Computed values

Task: estimate the hybrid DFT (HSE06) result for the (100) surface plane of Al$_5$As$_4$P (I-4m2, No. 119) (d$_{slab}$ = 4.0 Å).
Answer: calculated lowest direct bandgap 2.850 eV

Task: estimate the SevenNet-0 (machine-learned potential) result for the (010) surface of Li4AlTaO6 (Amm2) (10.3 Å film).
Answer: surface formation energy 0.5 J m-2

Task: estimate the r2SCAN+rVV10 result for the (001) surface plane of CoPW (Pnma, No. 62) (d$_{slab}$ = 10.0 Å).
Answer: density of states within about 0.2 eV of the Fermi energy 0.571 states/eV per atom

Q: What does DFT (r2SCAN) give for AgBiI$_4$ (silver bismuth tetraiodide) (Imma, No. 74)?
A: The formation energy from the elements is -0.6 eV atom⁻¹.